Calculated properties

We ran r²SCAN+rVV10 on the 5-cation-layer free-standing (111) slab of cubic P-43m ZrO$_2$ (bare, held to its symmetry) (remark: not checked against measurements; keeps its phase only while its symmetry is held) and found that its surface stress along the cell's 7.22 Å edge (positive if tensile) is 5.27 N/m, its surface stress perpendicular to the cell's 7.22 Å edge (positive if tensile) is 5.27 N/m and its magnitude of the shear surface stress along the cell's 7.22 Å edge is 0.00 N/m.